crystal	symmetry	functional	absorption of a small sphere in water (400 to 700 nm) [μm²/μm³]	absorption of a small sphere in water (700 to 1350 nm) [μm²/μm³]
SmNi2Si2	I4/mmm	r2SCAN	21	8.0
elemental mercury (Hg)	Cmmm	r2SCAN	10	12
Sc2RuZn	P4/mmm	r2SCAN	16	7.7
YAuAl	P-6m2	r2SCAN	24	6.9
NdCuIn	P-62m	r2SCAN	14	5.3
Mg2Rh2Ga	P4/mbm	r2SCAN	20	3.8
WFeCo2	Fm-3m	r2SCAN	8.1	4.1
Sc3Ru4Al	Pmmm	r2SCAN	17	6.8
Sr3Ag4Sn4	Immm	r2SCAN	28	6.6
CoRuRh2	P4/mmm	r2SCAN	7.2	1.8
YSc5Rh4	P4/mmm	r2SCAN	23	6.6
PdAgSb4	P2_1/c	r2SCAN	11	3.4
Ti4AlPN2	P-6m2	r2SCAN	14	5.0
NbVMo	I4mm	r2SCAN	10	3.6
Ag3GaAl3	P6_3/m	r2SCAN	7.8	1.8
AgAu2Zn3	Cmmm	r2SCAN	18	1.3
La3YAg2	Pmc2_1	r2SCAN	22	4.6
LaMg9Al3	C2/m	r2SCAN	10	2.5
δ′-dititanium nitride	I4_1/amd	r2SCAN	16	4.7
NbNi2TeSe2	P2_1/m	r2SCAN+rVV10	11	5.1
Sr3Zn2Si3	Cmcm	r2SCAN	16	6.6
LaNi2Al9	P6/mmm	r2SCAN	12	3.9
RhPtSn4	P4/mmm	r2SCAN	14	6.5
TiCo2Pt	P4/mmm	r2SCAN	7.4	1.9
HfNb5C6	C2/m	r2SCAN	19	7.6
GdFe2B2	I4/mmm	r2SCAN	15	5.4
V2Al5Ge5	Cmcm	r2SCAN	8.3	3.6
CuIn2Se3S	P1	r2SCAN+rVV10	4.8	14
BaRhPdAl5	Imm2	r2SCAN	24	5.1
Y4Rh9Si5	R-3m	r2SCAN	20	3.5
CaAg2BiSb	P4/nmm	r2SCAN+rVV10	12	9.1
ordered CaGa3.5Al0.5	P-4m2	r2SCAN	8.9	4.5